crystal  space group  case  theory  surface energy [J/m2]
InGaB2As4  P1  (010) facet, 9.2 Å thick layer  r2SCAN  0.55